P2/c scandium tantalate (110) covered by Im3̄m molybdenum(110), coincidence cell 3 was studied in r2SCAN+rVV10, where its minimum interfacial distance equals 2.13 Å and its interface dipole barrier equals 0.825 eV.

Cmcm TaB(010) on Cmmm Ta5B6(010) was studied in r2SCAN+rVV10, where its minimum interfacial distance equals 1.84 Å.